Computed values

mBEEF predicts that Au₃Mg₈Sn₂(010) (Cmmm) (13.7 Å film) has a density of states within about 0.2 eV of the Fermi level of 0.485 states/eV per atom. HSE06 predicts that MgPd₂Sr(112̄0) (R3̄m) (9.0 Å film) (remark: doubtful) has a density of states within about 0.2 eV of the Fermi level of 0.319 states/eV per atom. N12 predicts that CrV₃W(001) (C2/m) (17.5 Å film) has a density of states within about 0.2 eV of the Fermi level of 1.070 states/eV per atom. r²SCAN predicts that Ca₂Sr₂Zn₃(101̄1) (R3̄m) (8.9 Å film) has a density of states within about 0.2 eV of the Fermi level of 0.639 states/eV per atom. HSE06 gives CoNi₂Pd (P4/mmm) a density of states within about 0.2 eV of the Fermi level of 0.494 states/eV per atom, a spin polarisation near the Fermi level of -54.10 % and a largest spin moment on one atom of 2.247 μB. mBEEF predicts that Hf₆In₅Sb(010) (Cmmm) (13.2 Å film) has a density of states within about 0.2 eV of the Fermi level of 0.667 states/eV per atom. r2SCAN+SOC predicts that the (11-20) surface of BaAuZnIn (R3m) (11.4 Å film) (remark: doubtful) has a density of states within about 0.2 eV of the Fermi level of 0.461 states/eV per atom. rev-vdW-DF2 gives AgPdSc₂(110) (Fm3̄m) (7.0 Å film) a density of states within about 0.2 eV of the Fermi level of 0.973 states/eV per atom. PBEsol gives Au₄Ta (I4/mmm) a density of states within about 0.2 eV of the Fermi level of 0.427 states/eV per atom. HSE06 predicts that the (110) surface of Ir2Ni5Ga (Fmmm) (6.3 Å film) has a density of states within about 0.2 eV of the Fermi level of 0.305 states/eV per atom, a spin polarisation near the Fermi level of -7.61 % and a largest spin moment on one atom of 1.083 μB. PBEsol gives Cu₂LaZn₄(101) (I4/mmm) (12.1 Å film) a density of states within about 0.2 eV of the Fermi level of 0.495 states/eV per atom. HISS predicts that AuIn₄IrSr₂ (Amm2) has a density of states within about 0.2 eV of the Fermi level of 0.402 states/eV per atom.